r2SCAN+rVV10 gives the reaction GeCl2(g) + Cl* → GeCl3* (insertion in a surface bond) at a surface Ge atom on Ge(001)-(2×1)-Cl surface (2.56 nm² cell) a ΔE_ZPE of the intrinsic activation barrier (adsorbed state → TS) of 0.00 eV, a zero-point correction to E_TS, with the separated reactants as the zero of energy of 0.02 eV, a zero-point energy correction to the adsorption energy before reaction of 0.01 eV and a ZPE correction to the reaction energy, separated reactants → product of 0.05 eV.
r2SCAN+rVV10 predicts that the reaction O-Ge(OEt)3* + Te(SiMe3)2 → O-Ge(OEt)2(Te(SiMe3))* + SiMe3(OEt) (ligand swap with a co-reactant; following O-H* + Ge(OEt)4 → O-Ge(OEt)3* + EtOH; the grafted Ge is bonded to one O of the surface) on α-cristobalite SiO2(101) surface with 4.9 single silanol groups/nm² (1.63 nm² cell) has a ΔZPE‡ relative to the adsorbed pre-reaction complex of -0.02 eV, a ΔZPE‡ relative to the separated reactants of -0.03 eV, a zero-point energy correction to the adsorption energy before reaction of 0.00 eV and a zero-point contribution to the reaction energy, with reactants and products each at infinite separation of 0.01 eV.
r2SCAN+rVV10 gives the reaction N-SiH2Cl* + N → N-SiHCl* + NH (hydrogen abstraction by a radical; following N-H* + SiH2Cl2 → N-SiH2Cl* + HCl; the grafted Si is bonded to one NH of the surface) on β-Si3N4(0001) (NH2: 6.0/nm², NH: 6.0/nm²) (1.50 nm² cell) a ΔZPE‡ relative to the adsorbed pre-reaction complex of -0.12 eV, a ΔZPE‡ relative to the separated reactants of -0.11 eV and a zero-point contribution to the reaction energy, with reactants and products each at infinite separation of -0.06 eV.
r2SCAN+rVV10 predicts that the ligand transfer F* + Al(C2H5)3 → C2H5* + AlF(C2H5)2, which hands C2H5 to a top Al atom (originally bonded to 2 O and 2 F) on amorphous Al2O3 with 7.2 F per nm² (1.11 nm² cell) (remark: one patch of a glass that a learned potential made; the surface is metastable, as it has a lower form) has a change in zero-point energy from the adsorbed state to the transition state of -0.02 eV, a ZPE(TS) − ZPE(separated reactants) of 0.05 eV, a zero-point correction to the adsorption energy before reaction of 0.07 eV and a zero-point contribution to the reaction energy with reactants and products both at infinite separation of 0.02 eV.